Task: estimate the r2SCAN+rVV10 result for tetragonal CuAu2SbTe4 (I-42m).
Answer: bulk modulus 58 GPa

Q: What does r2SCAN+rVV10 give for CdZn2Se3 (Imm2)?
A: The bulk modulus is 63 GPa.

Q: What does DFT-r2SCAN give for ZnBe2S3 (Cc)?
A: The bulk modulus is 90 GPa.

Task: estimate the DFT-r2SCAN result for body-centered cubic tungsten.
Answer: bulk modulus 321 GPa
In the lab, W (Im-3m) shows a bulk modulus of 323 GPa (bcc).

Q: What does DFT-r2SCAN give for trigonal YIr2O6 (P-31m)?
A: The bulk modulus is 165 GPa.

Q: What does DFT-r2SCAN give for tetragonal GeSi3 (P-4m2)?
A: The bulk modulus is 91 GPa.

Task: estimate the r2SCAN+rVV10 result for orthorhombic Hg3SeS2 (Imm2).
Answer: bulk modulus 58 GPa

Q: What does DFT-r2SCAN give for orthorhombic Nb7Mo5 (Cmmm)?
A: The bulk modulus is 213 GPa.

Task: estimate the r2SCAN+rVV10 result for rocksalt cerium monoxide.
Answer: bulk modulus 127 GPa

Task: estimate the DFT-r2SCAN result for SrNiSn (P21/c).
Answer: bulk modulus 47 GPa

Task: estimate the DFT-r2SCAN result for SbCl2F (P21/c).
Answer: bulk modulus 7 GPa

Q: What does r2SCAN+rVV10 give for rhombohedral Ca2AsI (R-3m)?
A: The bulk modulus is 36 GPa.

Task: estimate the DFT-r2SCAN result for monoclinic Ca2GaGeN (P2_1/m).
Answer: bulk modulus 61 GPa

Q: What does DFT-r2SCAN give for tetragonal Cd4BeS5 (I-4)?
A: The bulk modulus is 66 GPa.

Task: estimate the DFT-r2SCAN result for rhombohedral Ni2Bi3 (R-3c).
Answer: bulk modulus 83 GPa

Task: estimate the r2SCAN+rVV10 result for Si5O(PO4)6 (R-3).
Answer: bulk modulus 89 GPa